Simulation summary

1. NiIn2O5 (space group P-1): r2SCAN+U enthalpy of formation -1.44 eV per atom
2. CaSrSi2F12 (space group No. 166): r²SCAN enthalpy of formation -3.77 eV per atom
3. LiMn2O3 (space group C2/m): r2SCAN+U enthalpy of formation -2.09 eV per atom
4. RuSiO4 (space group No. 82): r²SCAN enthalpy of formation -1.56 eV per atom
5. LiGeBO3 (space group No. 9): r²SCAN enthalpy of formation -2.06 eV per atom
6. Be2CdO3 (space group No. 36): r²SCAN enthalpy of formation -2.35 eV per atom
7. NiBa5O2 (space group No. 164): r²SCAN enthalpy of formation -1.27 eV per atom
8. alpha-GeSe (space group Pnma): r2SCAN+rVV10 enthalpy of formation -0.21 eV per atom; vs measured: formation enthalpy -50.3 kJ/mol, or -0.261 eV/atom (298.15 K, fluorine combustion calorimetry)
9. PtZnO2 (space group No. 131): r²SCAN enthalpy of formation -0.98 eV per atom
10. Ir2WTe6 (space group C2/c): r2SCAN+rVV10 enthalpy of formation -0.22 eV per atom
11. Mg2FeRuO6 (space group R3): r2SCAN+U enthalpy of formation -2.08 eV per atom
12. Au4Cu3Ni (space group No. 123): r²SCAN enthalpy of formation -0.01 eV per atom